DFT results

With the Boltzmann equation for a metal (r2SCAN, scaled by Ziman's formula, with PBEsol's spin-orbit correction), we obtain for tetragonal Mg4PdPt (I422) (spin-orbit: if heavy) a phonon contribution to the resistivity at 77 K from Ziman's formula with the r2SCAN functional and any spin-orbit coupling (SOC) correction of 2.03 μΩ cm.

Calculations on cubic Sc3HfN4 (Pm-3m) (spin-orbit: if heavy) with the Boltzmann equation for a metal (r2SCAN, scaled by Ziman's formula, with PBEsol's spin-orbit correction) yield a phonon contribution to the resistivity at 77 K from Ziman's formula with the r2SCAN functional and any spin-orbit coupling (SOC) correction of 0.61 μΩ cm.

Calculations on monoclinic Pt4ZnSi3 (Pm) (spin-orbit: if heavy) with the Boltzmann equation for a metal (r2SCAN, scaled by Ziman's formula, with PBEsol's spin-orbit correction) yield a phonon contribution to the resistivity at 77 K from Ziman's formula with the r2SCAN functional and any spin-orbit coupling (SOC) correction of 5.65 μΩ cm.

With the Boltzmann equation for a metal (r2SCAN, scaled by Ziman's formula, with PBEsol's spin-orbit correction), we obtain for tetragonal Pd5Ag3Au4 (P-4m2) (spin-orbit: if heavy) a phonon contribution to the resistivity at 77 K from Ziman's formula with the r2SCAN functional and any spin-orbit coupling (SOC) correction of 0.72 μΩ cm.

Calculations on tetragonal Hf2ZnGe2As2 (P-4m2) (spin-orbit: if heavy) with the Boltzmann equation for a metal (r2SCAN, scaled by Ziman's formula, with PBEsol's spin-orbit correction) yield a phonon contribution to the resistivity at 77 K from Ziman's formula with the r2SCAN functional and any spin-orbit coupling (SOC) correction of 3.21 μΩ cm.

Calculations on cubic HfOs (Pm-3m) (spin-orbit: if heavy) with the Boltzmann equation for a metal (r2SCAN, scaled by Ziman's formula, with PBEsol's spin-orbit correction) yield a phonon contribution to the resistivity at 77 K from Ziman's formula with the r2SCAN functional and any spin-orbit coupling (SOC) correction of 0.69 μΩ cm.

Calculations on SrPtAl4Si2 (P4/mmm) (spin-orbit: if heavy) with the Boltzmann equation for a metal (r2SCAN, scaled by Ziman's formula, with PBEsol's spin-orbit correction) yield a phonon contribution to the resistivity at 77 K from Ziman's formula with the r2SCAN functional and any spin-orbit coupling (SOC) correction of 3.63 μΩ cm.

With the Boltzmann equation for a metal (r2SCAN, scaled by Ziman's formula, with PBEsol's spin-orbit correction), we obtain for hexagonal Rh3Sn2Ge (P-6) (spin-orbit: if heavy) a phonon contribution to the resistivity at 77 K from Ziman's formula with the r2SCAN functional and any spin-orbit coupling (SOC) correction of 2.25 μΩ cm.

Calculations on tetragonal Na4AgAu (P4/mcc) (spin-orbit: if heavy) with the Boltzmann equation for a metal (r2SCAN, scaled by Ziman's formula, with PBEsol's spin-orbit correction) yield a phonon contribution to the resistivity at 77 K from Ziman's formula with the r2SCAN functional and any spin-orbit coupling (SOC) correction of 1.20 μΩ cm.

Calculations on cubic LiHf3N4 (Pm-3m) (spin-orbit: if heavy) with the Boltzmann equation for a metal (r2SCAN, scaled by Ziman's formula, with PBEsol's spin-orbit correction) yield a phonon contribution to the resistivity at 77 K from Ziman's formula with the r2SCAN functional and any spin-orbit coupling (SOC) correction of 1.68 μΩ cm.

With the Boltzmann equation for a metal (r2SCAN, scaled by Ziman's formula, with PBEsol's spin-orbit correction), we obtain for rhombohedral Hf3B4N (R-3m) (spin-orbit: if heavy) a phonon contribution to the resistivity at 77 K from Ziman's formula with the r2SCAN functional and any spin-orbit coupling (SOC) correction of 1.13 μΩ cm.

Calculations on orthorhombic ScTaB4 (Immm) (spin-orbit: if heavy) with the Boltzmann equation for a metal (r2SCAN, scaled by Ziman's formula, with PBEsol's spin-orbit correction) yield a phonon contribution to the resistivity at 77 K from Ziman's formula with the r2SCAN functional and any spin-orbit coupling (SOC) correction of 0.62 μΩ cm.

Calculations on orthorhombic Hf2AlSi2 (Immm) with the Boltzmann equation for a metal (r2SCAN, scaled by Ziman's formula, with PBEsol's spin-orbit correction) yield a phonon contribution to the resistivity at 77 K from Ziman's formula with the r2SCAN functional and any spin-orbit coupling (SOC) correction of 3.55 μΩ cm.

With the Boltzmann equation for a metal (r2SCAN, scaled by Ziman's formula, with PBEsol's spin-orbit correction), we obtain for hexagonal IrSn (P-62m) (spin-orbit: if heavy) a phonon contribution to the resistivity at 77 K from Ziman's formula with the r2SCAN functional and any spin-orbit coupling (SOC) correction of 1.35 μΩ cm.

With the Boltzmann equation for a metal (r2SCAN, scaled by Ziman's formula, with PBEsol's spin-orbit correction), we obtain for tetragonal tungsten phosphide (P42mc) a phonon contribution to the resistivity at 77 K from Ziman's formula with the r2SCAN functional and any spin-orbit coupling (SOC) correction of 2.62 μΩ cm.

With the Boltzmann equation for a metal (r2SCAN, scaled by Ziman's formula, with PBEsol's spin-orbit correction), we obtain for HfGeSi (Cmcm) (spin-orbit: if heavy) a phonon contribution to the resistivity at 77 K from Ziman's formula with the r2SCAN functional and any spin-orbit coupling (SOC) correction of 2.67 μΩ cm.

Calculations on rock-salt ScSb (Fm-3m) (spin-orbit: if heavy) with the Boltzmann equation for a metal (r2SCAN, scaled by Ziman's formula, with PBEsol's spin-orbit correction) yield a phonon contribution to the resistivity at 77 K from Ziman's formula with the r2SCAN functional and any spin-orbit coupling (SOC) correction of 2.36 μΩ cm.

With the Boltzmann equation for a metal (r2SCAN, scaled by Ziman's formula, with PBEsol's spin-orbit correction), we obtain for PtTe (R-3m) (spin-orbit: if heavy) a phonon contribution to the resistivity at 77 K from Ziman's formula with the r2SCAN functional and any spin-orbit coupling (SOC) correction of 3.16 μΩ cm.

Calculations on cubic Y2NiIr (Fm-3m) (spin-orbit: if heavy) with the Boltzmann equation for a metal (r2SCAN, scaled by Ziman's formula, with PBEsol's spin-orbit correction) yield a phonon contribution to the resistivity at 77 K from Ziman's formula with the r2SCAN functional and any spin-orbit coupling (SOC) correction of 1.80 μΩ cm.

Calculations on tetragonal TiSiTe (P4/nmm) (spin-orbit: if heavy) with the Boltzmann equation for a metal (r2SCAN, scaled by Ziman's formula, with PBEsol's spin-orbit correction) yield a phonon contribution to the resistivity at 77 K from Ziman's formula with the r2SCAN functional and any spin-orbit coupling (SOC) correction of 2.17 μΩ cm.

With the Boltzmann equation for a metal (r2SCAN, scaled by Ziman's formula, with PBEsol's spin-orbit correction), we obtain for hexagonal MgHfH4 (P63mc) a phonon contribution to the resistivity at 77 K from Ziman's formula with the r2SCAN functional and any spin-orbit coupling (SOC) correction of 3.05 μΩ cm.

Calculations on Sc2TaB6 (P6/mmm) (spin-orbit: if heavy) with the Boltzmann equation for a metal (r2SCAN, scaled by Ziman's formula, with PBEsol's spin-orbit correction) yield a phonon contribution to the resistivity at 77 K from Ziman's formula with the r2SCAN functional and any spin-orbit coupling (SOC) correction of 0.55 μΩ cm.